With MACE-MPA-0 (machine-learned potential), we obtain for ordered Ba0.5Sr0.5Hf0.5Zr0.5O3 in P4_2/mmc an atomic volume of 14.8 A^3/atom.